Simulation summary

crystal & space group & system & functional & speed of sound (longitudinal, polycrystalline) [km/s] & aggregate shear-wave velocity VS [km/s] & Debye temperature derived from elastic moduli [K] \\
\hline
TmLi2In intermetallic & Fm-3m & on the lattice of TmAu2In & MACE-MPA-0 (machine-learned potential) & 3.399 & 2.002 & 239.4 \\